Calculations on a Zn atom (bonded to 4 O at 1.88 to 2.16 Å) in InGaZnO₄ (amorphous, quench rate = 3 K/ps) (defect-free, quenched sample 7) with r²SCAN with semicore states (remark: such values missed their lab check; a learned potential made the glass; the sign means little, as η is near 1) yield a ⁶⁷Zn NMR quadrupolar coupling parameter C_Q of -30.1 MHz.